First-principles data

When NbOsTe4 in Pmn21 is calculated with r2SCAN+rVV10, the worst-axis resistivity scaling figure of merit ρ$_{0}$ × λ is 148 ×10⁻¹⁶ Ω m².